Calculated properties

According to LDA, a Zn_Al center (next to 3 Ag and 9 Al) in AgCuAl2 (space group P3m1) (sublattice concentration 1/18) has an electronic density of states near the Fermi level (within about 0.4 eV) of 0.288 states/eV per atom.

According to HSE06, the (110) surface of ZrPd4Zn5 (space group P4/mmm) (6.5 Å film) has a work function Φ of 4.38 eV.

According to HISS, a Zr_In[0] center in Y3In3ZrTe8 (space group R-3m) (30-site supercell) has a theoretical energy separation between the highest filled and lowest empty states of 0.000 eV, a total magnetic moment per cell of 3 Bohr magnetons and a highest spin moment of any atom of 1.427 Bohr magnetons.

According to r²SCAN, ordered Hf0.25Zr0.75Re2 (space group P3m1) has a V/N of 17.3 Å3/atom.

According to PET-OMat-S (machine-learned potential), Ti4PdZn (space group P4/mmm) has a bulk modulus of 117 GPa.

At the HSE06 level, the CoAgCu4 (110) surface (space group P4mm) (5.5 Å thick layer) shows a net magnetization of 0.35 μB/atom.

According to r²SCAN, a Br_Mg center in α-dimagnesium tricarbide (sublattice concentration 1/16) has a theoretical widest DOS gap near the Fermi level EF of 1.171 eV and a theoretical energy separation between the highest filled and lowest empty states of 0.215 eV.

According to mBEEF, a P_i[0] center in CsTaP2O8 (space group C2/m) (48-site supercell) has a total magnetic moment per cell of 1 Bohr magnetons and a highest spin moment of any atom of 0.229 Bohr magnetons.